Crystal; System; Functional; Remark; Result
two-step (AB) thermal ALD of Mo on single-crystal Mo(111), A = MoF6, B = HCOOH; doses: 10 Pa for 2 s then 100 Pa for 10 s, with 5 s purges; a mean-field microkinetic model on optB88-vdW//rev-vdW-DF2 (worse than guessing on published processes); "this model missed its lab check; saturation is unsure, as dense layers rebuild the surface; etching, with solid MoO2 favoured; that may be false, as this functional puts deposition too far uphill"; net Mo GPC at 400 °C -5.3 atoms/nm²
amorphous oxide of In and Zn in the atomic ratio 2:1; "O atom (neighbours Zn at 2.17 Å (which has 5 O), In at 2.27 Å (5 O), In at 2.28 Å (5 O), In at 2.30 Å (5 O), In at 2.31 Å (6 O); 2.33 Å from the defect) at an O vacancy (charge 0; the missing O was bonded to 3 In; nearest metals In at 1.7 Å, In at 2.3 Å, In at 2.5 Å, In at 3.0 Å and In at 3.2 Å)"; LAK with a full core hole on r²SCAN geometries; "such values missed their lab check; a learned potential made the glass; the structure isn't a minimum in HSE06"; "O K-edge XANES onset shift (same atom, with defect minus without) -0.23 eV; E_centroid(with defect) − E_centroid(without defect) for the same atom's O K-edge absorption -0.09 eV"